{"formula": "Sc-substituted polar orthorhombic HfO₂ with Sc on 12.5% of cation sites and 3.12% of the O sites vacant to compensate it", "case": "(111) film at +2% biaxial strain, one quasi-random Hf28Sc4O62 cell, lowest unconstrained path found for polarization reversal in 32 formula units", "xc": "LDA", "remark": "not checked against measurements; the path passes a structure below both polar states", "polarization reversal barrier [meV per formula unit]": 7.9}
{"formula": "amorphous Al₂O₃/amorphous SiO₂ heterostructure", "case": "Al atom (bonded to 5 O at 1.77 to 2.09 Å; 4.6 Å from the defect's centre; 1.8 Å into the amorphous Al2O3 from the interface) at interstitial H (charge +1; 0.1 Å into the amorphous Al2O3 from the interface) in a stack", "xc": "HSE06 ΔSCF", "remark": "atoms' shifts narrowly missed their lab check; one small model of the interface; includes a wider rearrangement of the stack; the frozen core made Al's shifts 12% off in test molecules", "Al 2p BE shift vs. the same atom without the defect [eV]": 0.60}
{"formula": "magnesium monoxide", "sg": "Fm3̄m", "case": "Hf incorporated on the Mg sublattice (Hf_Mg), charge 0, spin 1, about C2h symmetry, nucleus: Mg with 6 O at 2.07 to 2.11 Å, 3.05 Å from the atom with the most spin, mean of 2 alike", "xc": "DD-PBE0 on HSE06 geometries", "remark": "the isotropic part lacks core polarization", "isotropic part of the ²⁵Mg hyperfine tensor [MHz]": -1.61, "axial component b of the ²⁵Mg hyperfine tensor (A∥ = A_iso + 2b) [MHz]": -0.11}
{"formula": "hexagonal lanthanum sesquioxide", "sg": "P3̄m1", "case": "Sr incorporated on the La sublattice neighboring an interstitial H atom (Sr_La–Hᵢ), in its lowest form at each charge", "xc": "HSE06", "remark": "the pair may not be bound; not checked against measurements", "ε(0/2−) − Ev [eV]": 3.51, "shift per unit pressure of the (0/-2) defect level measured from the valence band edge, ET − EV [meV/GPa]": 5, "pressure coefficient of EC − ε(0/-2) [meV/GPa]": 0}
{"formula": "regular Ge-Ge bond with added 2 H near the interface of GeO₂ on Ge(001) (model 2)", "case": "0.0 Å into the Ge from interface 1", "xc": "HSE06", "remark": "one site in one model; the defect moves or rebonds away from this site; not checked against measurements", "binding energy (positive if bound) relative to 2 separate atoms of interstitial H 8.6 Å into the Ge (Fermi level at the VBM of Ge) [eV]": 2.79, "binding energy (positive if bound) relative to 2 separate atoms of interstitial H 8.6 Å into the Ge (Fermi level at mid-gap of Ge) [eV]": 3.46, "binding energy (positive if bound) relative to 2 separate atoms of interstitial H 8.6 Å into the Ge (Fermi level at the CBM of Ge) [eV]": 2.82}
{"formula": "the reaction O3* → O2* + O* on Ru(0001) precovered with 9.8 O per nm²", "case": "1.02 nm² cell", "xc": "harmonic transition-state theory on rev-vdW-DF2", "remark": "this method missed its lab check on clean surfaces' barriers; any barrier to entering the layer is left out; no saddle was found on the path", "log₁₀ of the reaction probability per gas-surface collision at 300 °C, without blocking by the layer": 0.0}
{"formula": "gaseous Sn(OH)(dmap)", "case": "name: (1-dimethylamino-2-propoxo)(hydroxo)tin", "xc": "binary-encounter-Bethe (BEB) theory on G0W0 levels//ωB97X-D3(BJ)", "remark": "not checked against measurements", "total EI cross section (70 eV) [Å²]": 24.9, "total EI cross section (100 eV) [Å²]": 24.3, "total EI cross section (200 eV) [Å²]": 19.3, "total EI cross section (500 eV) [Å²]": 11.4, "total EI cross section (1000 eV) [Å²]": 6.90}
{"formula": "AlN(10-10), with one OH on each top Al and one H on each top N", "case": "band of the rock of CH3 bonded to N (mixed with the antisymmetric N-C stretch of CH3 bonded to N; the 3rd highest in wavenumber of 3 such; 6 modes per cell) at the reacting site after the step O-H* + Hf(NMe2)4 → O-Hf(NMe2)3* + HNMe2, 0.9 nm² cell", "xc": "r2SCAN+rVV10", "remark": "noisy force constants; the product may have lower forms", "position of the band's lowest-lying mode in the harmonic approximation [1/cm]": 1078, "harmonic frequency ω of the band's highest-frequency mode [1/cm]": 1101}
{"formula": "V_Ge near the HfO₂/Ge(001) interface", "case": "1.8 Å into the Ge from interface 1, the upper (001) face of Ge against HfO2, at a site bonded to 4 Ge", "xc": "TASK", "remark": "one site in one model; the defect moves or rebonds away from this site; includes a wider rearrangement of the stack; the same calculation in HSE06 missed its lab check", "Hubbard U of the defect level, U_eff, with q = +3 as the middle charge state [eV]": 0.27}
{"formula": "amorphous Si₃₀B₈O₇₂ (borosilicate glass, 4 B : 15 Si)", "case": "one N2 molecule, at one cell's lowest site, centred 3.16 Å from the nearest atom of the undisturbed glass, closest contact N to O 3.08 Å", "xc": "rev-vdW-DF2 on r2SCAN+rVV10 geometries", "remark": "not checked against measurements; the glass is a bond-switching model", "solution energy (relative to the free gas, negative if bound) [eV]": -0.27}
{"formula": "amorphous 3:1:1 indium-gallium-zinc oxide", "case": "In atom (neighbours O at 2.06, 2.13, 2.13, 2.14 and 2.19 Å; nearest metal In at 3.13 Å; 2.26 Å from the defect) at an O vacancy (charge +2; the missing O was bonded to 2 In and 1 Ga; nearest metals Ga at 2.1 Å, In at 2.2 Å, In at 2.3 Å, In at 3.2 Å and Zn at 3.3 Å)", "xc": "HSE06 ΔSCF on r2SCAN geometries", "remark": "not checked against measurements; a learned potential made the glass; includes a lasting rearrangement of the glass; without the cell's charged background, about 0.2 eV higher per unit of positive charge", "In 3d core-level shift (CLS) from the mean In binding energy in the pristine film [eV]": 0.14}
{"formula": "amorphous In-Ga oxide (In:Ga = 3:1)", "case": "In atom (bonded to 6 O; 3.06 Å from the defect) at interstitial H (charge +1; as a hydroxyl; nearest metals Ga at 2.4 Å, In at 2.6 Å, In at 2.7 Å, In at 2.8 Å and In at 3.1 Å)", "xc": "HSE06 on r2SCAN geometries", "remark": "such values missed their lab check, which had only other elements; a learned potential made the glass", "¹¹⁵In quadrupole coupling C_Q (eQV_zz/h) [MHz]": 139}
{"formula": "oxygen interstitial (O_i) in a-In-Ga-Zn-O with In:Ga:Zn = 2:1:3", "case": "at a site where it rests at charge 0 as a peroxide ion, with O bonded to Zn at 1.95 Å, Zn at 2.13 Å, In at 2.24 Å, and O bonded to Zn at 2.02 Å, Ga at 2.16 Å, Zn at 2.47 Å", "xc": "HISS", "remark": "a learned potential made the glass; not checked against measurements, and a related check on crystals missed; a single hole may be bound too weakly; one site in one model; a lower form of another sort isn't counted", "Ec − ε(0/−) [eV]": 0.42, "Ec − ε(−/2−) [eV]": 2.04, "ε(−/2−) − Ev [eV]": 1.08}
{"formula": "otherwise H-passivated (110) surface of Si", "case": "band of the Si-H stretch of SiH bonded to three Si (2 modes per cell) at the reacting site before the step Br* + H* → HBr(g) (at two bonded surface atoms (Ge-Br and Ge-H)), 1.3 nm² cell", "xc": "r2SCAN+rVV10", "intensity-weighted band centre (harmonic) [1/cm]": 2182, "anharmonic wavenumber estimated from a Morse potential [1/cm]": 2104, "harmonic frequency ω of the deuterated analog (D for H) [1/cm]": 1569}
{"formula": "the reaction Mo(N(CH3)2)4* → Mo(CH3NCH2)(N(CH3)2)3* + H* on Si-terminated tetragonal MoSi2(112) precovered with 6.1 Cl per nm²", "case": "1.65 nm² cell", "xc": "RPBE//rev-vdW-DF2", "remark": "the surface itself rearranges; the layer rearranges into a higher form than its reference, and a lower one may exist; the search may have missed a lower arrangement of the layer; may include a further rebuilding of the surface; it binds differently on the clean surface", "coverage-induced shift of the transition-state energy from its clean-surface value, both relative to the gas phase [eV]": 3.08}
{"formula": "reaction dmap* + HCOOH* → Hdmap* + HCOO* on Cu(111)", "case": "Hdmap: 1-dimethylamino-2-propanol, dmap: 1-dimethylamino-2-propoxide", "xc": "optB88-vdW//rev-vdW-DF2", "remark": "the same calculation in rev-vdW-DF2 missed its lab check; no saddle, as the path falls straight to the products; the top lies below the separated reactants or products", "ΔE_max of the proposed path vs. separately adsorbed reactants [eV]": -0.01}